First-principles data

Crystal  Method  Result
the gas-phase protolysis Si(CH3)3(N(CH3)2) + HCl → SiCl(CH3)3 + HN(CH3)2  PW6B95-D3(BJ)//ωB97X-D3(BJ)  reaction enthalpy at 298 K -59.0 kJ/mol
gas-phase reaction AsHCl2 → AsCl2 + H  CCSD(T)//PBE0-D3(BJ)  bond dissociation enthalpy at 298 K 275.2 kJ/mol